Simulation summary

Q: What does DFT-r2SCAN give for an O atom (bonded to 2 In and 1 Ga; 3.47 Å from the defect) at interstitial H (charge -1; as a hydroxyl; nearest metals In at 2.1 Å, In at 2.4 Å, In at 2.4 Å, In at 2.7 Å and In at 2.8 Å) in amorphous In-Ga-O with In:Ga = 2:1 (remark: such values missed their lab check; a learned potential made the glass; the structure isn't a minimum in HSE06; it may ionize in a larger cell; metals trap two of the electrons, and in HSE06 such forms are almost never as stable as charge +1)?
A: The oxygen-17 quadrupolar coupling C_Q is 4.81 MHz and the EFG asymmetry parameter η is 0.27.

Task: estimate the HSE06 on r2SCAN geometries result for an O atom (bonded to 2 In, 1 Ga and 1 Zn; 2.93 Å from the defect) at an O vacancy (charge +2; the missing O was bonded to 3 In; nearest metals In at 2.1 Å, In at 2.2 Å, In at 2.4 Å, Ga at 3.2 Å and In at 3.3 Å) in amorphous InGaZnO4 (remark: such values missed their lab check; a learned potential made the glass).
Answer: oxygen-17 quadrupolar coupling C_Q 3.15 MHz

Q: What does LAK on r2SCAN geometries give for an O atom (bonded to 1 In and 3 Zn; 3.83 Å from the defect) at an O vacancy (charge +2; the missing O was bonded to 2 In, 1 Ga and 1 Zn; nearest metals Zn at 2.0 Å, Ga at 2.5 Å, In at 2.6 Å, In at 2.7 Å and Ga at 2.8 Å) in a-In–Ga–Zn–O with cation ratio In:Ga:Zn = 2:1:2 (remark: such values missed their lab check; a learned potential made the glass)?
A: The oxygen-17 quadrupolar coupling C_Q is 1.67 MHz.

Q: What does HSE06 on r2SCAN geometries give for an O atom (bonded to 1 Ga and 2 Zn; 2.65 Å from the defect) at interstitial H (charge +1; as a hydroxyl; nearest metals Ga at 2.4 Å, Ga at 2.4 Å, Zn at 2.5 Å, Zn at 2.6 Å and Zn at 2.9 Å) in amorphous Ga-Zn oxide (Ga:Zn = 1:1) (remark: such values missed their lab check; a learned potential made the glass)?
A: The oxygen-17 quadrupolar coupling C_Q is 6.27 MHz.

Q: What does DFT-r2SCAN give for an O atom (bonded to 2 In and 2 Zn; 3.16 Å from the defect) at an O vacancy holding two H (charge +2; as one H on metal and a hydroxyl; the missing O was bonded to 4 In; nearest metals In at 1.9 Å, In at 2.0 Å, In at 2.4 Å, In at 2.6 Å and In at 3.3 Å) in amorphous In-Zn-O with In:Zn = 2:1 (remark: such values missed their lab check; a learned potential made the glass; includes a lasting rearrangement of the glass)?
A: The oxygen-17 quadrupolar coupling C_Q is 2.52 MHz and the EFG asymmetry parameter η is 0.54.

Q: What does LAK on r2SCAN geometries give for an O atom (bonded to 3 In and 1 Ga; 3.00 Å from the defect) at an O vacancy holding two H (charge 0; as two H on metals; the missing O was bonded to 2 In and 2 Zn; nearest metals In at 2.1 Å, Zn at 2.3 Å, In at 2.4 Å, Zn at 2.6 Å and Zn at 3.7 Å) in a-In–Ga–Zn–O with cation ratio In:Ga:Zn = 5:1:3 (remark: such values missed their lab check; a learned potential made the glass; the sign means little, as η is near 1)?
A: The oxygen-17 quadrupolar coupling C_Q is -2.07 MHz.

Task: estimate the DFT-r2SCAN result for an O atom (bonded to 1 In, 1 Ga and 1 Zn; 2.66 Å from the defect) at interstitial H (charge -1; as H on metal; nearest metals Zn at 1.7 Å, Zn at 1.8 Å, Zn at 1.9 Å, Ga at 3.5 Å and In at 3.5 Å) in a-In–Ga–Zn–O with cation ratio In:Ga:Zn = 2:1:3 (remark: such values missed their lab check; a learned potential made the glass; usually not the lowest form at this charge; includes a lasting rearrangement of the glass).
Answer: oxygen-17 quadrupolar coupling C_Q 4.97 MHz and EFG asymmetry parameter η 0.12

Q: What does HSE06 on r2SCAN geometries give for an O atom (neighbours Ga at 1.87 Å (which has 4 O), Zn at 1.99 Å (4 O), Zn at 2.02 Å (4 O), Zn at 2.26 Å (3 O); 3.45 Å from the defect) at an O vacancy (charge 0; the missing O was bonded to 4 Zn; nearest metals Zn at 1.6 Å, Zn at 1.8 Å, Zn at 1.8 Å, Zn at 2.9 Å and Zn at 3.1 Å) in a-In–Ga–Zn–O with cation ratio In:Ga:Zn = 1:3:6 (remark: such values missed their lab check; a learned potential made the glass; the sign means little, as η is near 1)?
A: The oxygen-17 quadrupolar coupling C_Q is 1.75 MHz and the EFG asymmetry parameter η is 0.92.

Q: What does LAK on r2SCAN geometries give for an O atom (bonded to 3 Ga; to 4 Ga without the defect; 1.80 Å from the defect) at an O vacancy (charge +2; the missing O was bonded to 4 Ga; nearest metals Ga at 2.0 Å, Ga at 2.1 Å, Ga at 2.5 Å, Ga at 2.7 Å and Ga at 3.1 Å) in amorphous Ga2O3 (a-Ga2O3) (remark: such values missed their lab check; a learned potential made the glass; the sign means little, as η is near 1)?
A: The oxygen-17 quadrupolar coupling C_Q is 3.43 MHz.

Q: What does HSE06 on r2SCAN geometries give for an O atom (bonded to 1 In and 2 Ga; 3.20 Å from the defect) at an O vacancy (charge 0; the missing O was bonded to 3 Ga; nearest metals Ga at 1.6 Å, Ga at 1.7 Å, Ga at 2.3 Å, Ga at 2.9 Å and Ga at 3.1 Å) in amorphous In-Ga-O with In:Ga = 1:2 (remark: such values missed their lab check; a learned potential made the glass)?
A: The oxygen-17 quadrupolar coupling C_Q is 4.56 MHz.

Task: estimate the DFT-r2SCAN result for an O atom (bonded to 3 Ga; 3.26 Å from the defect) at an O vacancy (charge +2; the missing O was bonded to 1 In, 1 Ga and 1 Zn; nearest metals Zn at 2.2 Å, In at 2.4 Å, Ga at 2.7 Å, Ga at 3.2 Å and Ga at 3.8 Å) in a-In–Ga–Zn–O with cation ratio In:Ga:Zn = 1:4:1 (remark: such values missed their lab check; a learned potential made the glass).
Answer: oxygen-17 quadrupolar coupling C_Q 4.42 MHz and EFG asymmetry parameter η 0.50

Task: estimate the LAK on r2SCAN geometries result for an O atom (bonded to 1 In, 1 Ga and 1 Zn; 3.25 Å from the defect) at an O vacancy holding two H (charge +2; as one H on metal and a hydroxyl; the missing O was bonded to 1 In, 1 Ga and 2 Zn; nearest metals Zn at 2.0 Å, Zn at 2.0 Å, In at 2.2 Å, Ga at 2.4 Å and Zn at 3.4 Å) in a-In–Ga–Zn–O with cation ratio In:Ga:Zn = 1:1:2 (remark: such values missed their lab check; a learned potential made the glass).
Answer: oxygen-17 quadrupolar coupling C_Q 4.07 MHz

Q: What does HSE06 on r2SCAN geometries give for an O atom (bonded to 4 In; 3.98 Å from the defect) at interstitial H (charge -1; as H on metal; nearest metals Zn at 1.8 Å, In at 1.9 Å, In at 2.9 Å, In at 3.3 Å and In at 3.4 Å) in a-In–Ga–Zn–O with cation ratio In:Ga:Zn = 10:1:1 (remark: such values missed their lab check; a learned potential made the glass; the structure isn't a minimum in HSE06; usually not the lowest form at this charge; the sign means little, as η is near 1)?
A: The oxygen-17 quadrupolar coupling C_Q is 1.69 MHz.

Task: estimate the DFT-r2SCAN result for an O atom (bonded to 3 In and 1 Zn at 2.10 to 2.12 Å) in amorphous In-Zn-O with In:Zn = 5:1 (quenched, defect-free, sample ID 4) (remark: such values missed their lab check; a learned potential made the glass).
Answer: oxygen-17 quadrupolar coupling C_Q 2.99 MHz and EFG asymmetry parameter η 0.19

Q: What does HSE06 on r2SCAN geometries give for an O atom (bonded to 4 In; 2.86 Å from the defect) at an O vacancy with one H 4.0 Å away (charge -1; as H on metal; the missing O was bonded to 4 In; the metals nearest to the vacant site are In at 1.7 Å, In at 1.9 Å, In at 2.0 Å, Zn at 3.7 Å and Ga at 3.8 Å) in a-In–Ga–Zn–O with cation ratio In:Ga:Zn = 4:1:1 (remark: such values missed their lab check; a learned potential made the glass; metals trap two of the electrons, and in HSE06 such forms are almost never as stable as charge +1; the sign means little, as η is near 1)?
A: The oxygen-17 quadrupolar coupling C_Q is -2.90 MHz.

Q: What does HSE06 on r2SCAN geometries give for an O atom (bonded to 1 In and 3 Zn; 2.64 Å from the defect) at an O vacancy with one H 2.6 Å away (charge +1; as H on metal; the missing O was bonded to 1 In and 3 Zn; the metals nearest to the vacant site are Zn at 2.4 Å, Zn at 2.6 Å, Zn at 2.7 Å, In at 2.9 Å and Zn at 3.1 Å) in amorphous In-Zn-O with In:Zn = 1:5 (remark: such values missed their lab check; a learned potential made the glass; includes a lasting rearrangement of the glass)?
A: The oxygen-17 quadrupolar coupling C_Q is -2.15 MHz.